First-principles data

Compound; Space group; Case; Functional; Remark; C_Q(⁶⁹Ga) [MHz]
wurtzite GaN; P63mc; Fe on Ga's site next to a vacancy of N, charge +3, spin 5/2, about C3v symmetry, nucleus: Ga with 4 N at 1.93 to 1.97 Å, 3.29 Å from the atom with the most spin, mean of 6 alike; r2SCAN on HSE06 geometries; the sign means little, as η is near 1; 8.91